Computed values

When Rh2Co5 in No. 166 is calculated with DFT-PBEsol, the elastic Debye temperature is 508.4 K.
When CoPdPt2Se6 in No. 148 is calculated with DFT-r2SCAN, the elastic Debye temperature is 198.7 K.